r2SCAN+SOC predicts that Ir6Sc2B(111) surface (space group Fm-3m) (film 4.6 angstroms in thickness) has a calculated band gap of 0.00 eV.

PBEsol+D3(BJ) predicts that a neutral Li-on-Zn antisite in Li4ZnN2 (space group R-3m) (28-atom cell, from the pure elements) (remark: doubtful: it includes the strain energy of another functional's geometry) has a formation energy of 1.24 eV.

LDA predicts that a (100) thin film of Ga2La2Mg (thickness ≈ 8 Å, indices referred to the ordered cell, Sn substituted for the outermost Ga) has a calculated band gap of 0.00 eV.

r2SCAN predicts that a neutral Sn interstitial in Co5Ga3Sn2 (space group P21/m) (40-atom cell, from the pure elements) (remark: doubtful: two programs disagree under PBEsol) has a formation energy of 1.70 eV.

r2SCAN+rVV10 predicts that V3C2 (space group Cmcm) has a formation energy of -0.65 eV per atom.

PBEsol gives the (110) surface of Fe5Sb4 (space group I4/m) (6.5 Å film) a density of states within about 0.2 eV of the Fermi level of 0.806 states/eV per atom, a spin polarisation near the Fermi level of -21.76 % and a largest spin moment on one atom of 2.168 μB.

PBEsol gives a (110) thin film of GaInYLa (thickness ≈ 8 Å, Pb substituted for the outermost In) a density of states within about 0.2 eV of the Fermi level of 0.923 states/eV per atom.

r2SCAN+rVV10 gives a neutral vacant scandium site (Va_Sc) (14-fold site) in Ag2CoSc3 (space group Cmmm) (36-atom cell, chemical potentials of the pure elements) a formation energy of 1.45 eV.

HSE06 gives ordered Cu2SiSe0.5S2.5 (space group Cm) a formation energy of -0.55 eV per atom.

MACE-MPA-0 (machine-learned potential) predicts that Sc2TiRh3 (space group P4/mmm) has an elastic constant C44 of 51.08 GPa, a Poisson's ratio (Hill average) of 0.350, a longitudinal speed of sound in a polycrystal of 5.225 km/s, a transverse speed of sound in a polycrystal of 2.511 km/s and an elastic Debye temperature of 332.1 K.

PBEsol gives TaCs2F2Br4 (space group C2/m) a volume of 32.1 Å³ per atom.

rev-vdW-DF2 predicts that the (100) surface of BaPtIn3 (space group I4mm) (9.5 Å film) (remark: doubtful: it includes the strain energy of another functional's geometry) has a surface energy of 0.76 J/m².

PBEsol gives a (110) thin film of CuAgYLa (thickness ≈ 8 Å, Zn substituted for the outermost Ag) a density of states within about 0.2 eV of the Fermi level of 1.036 states/eV per atom.

LDA predicts that Pd3RhSc4(110) surface (space group P4/mmm) (film 6.8 angstroms in thickness) has a calculated band gap of 0.00 eV.

PBEsol gives PtCoZr4 (space group P4/mcc) a volume of 18.7 Å³ per atom.

WC gives Pd substituting for Pt in BaMgPt2Al (space group I-4m2) (1 in 10) a density of states within about 0.4 eV of the Fermi level of 0.443 states/eV per atom.

PBEsol predicts that Ga4NiRu2La (space group R-3m) has a bulk modulus of 125 GPa.

r2SCAN predicts that Ti4Nb4Rh (space group I4/mmm) has a density of states within about 0.4 eV of the Fermi level of 1.286 states/eV per atom.

HSE06@PBE predicts that the (11-20) facet of lithium sulfide (Li2S) (space group P6_3/mmc) (film 7.8 angstroms in thickness) has a calculated smallest direct gap of 4.251 eV.

PBEsol predicts that FeCoPtNi (space group I-4m2) has a lowest optical phonon at the zone centre (negative if imaginary) of 168.9 cm⁻¹.

r2SCAN+D3(BJ) gives copper at the zinc position (Cu_Zn) in ZnBe3Se4 (space group P-43m) (1 of 8 replaced) a net spin moment of the cell of 1 μB and a largest spin moment on one atom of 0.290 μB.

LDA gives Pt4Rh4W(001) surface (space group I4/mmm) (film 3.9 angstroms in thickness) (remark: doubtful) a density of states within about 0.2 eV of the Fermi level of 1.064 states/eV per atom.

r2SCAN+rVV10 gives NiRuMo(010) surface (space group P2_1/m) (film 10.6 angstroms in thickness) a work function of 4.92 eV.

PET-MAD-S 1.6 (machine-learned potential) predicts that V substituting for Nb (site 2 of 4) in Nb4MoCN4 (space group P3m1) (1 in 16) has a substitution energy of 0.33 eV.